DFT results

DFT (PBEsol) run on Cs₂Pb₂Cl₃I₂Br (Pmmm) finished: mean distance from I to its 2 nearest neighbours = 3.150 Å